DFT results

Compound	Symmetry	Theory	Maximum ρλ over the transport axes [×10⁻¹⁶ Ω m²]
Cu1 La2 Pt3 Zn4	P-4m2, no. 115	DFT-r2SCAN	22.5